Simulation summary

1. NiPd6Se4 in P21, no. 4: DFT (r2SCAN) cell volume per atom 17.1 Å3/atom
2. MnCoAl in P-3m1, no. 164: DFT (r2SCAN) cell volume per atom 12.4 Å3/atom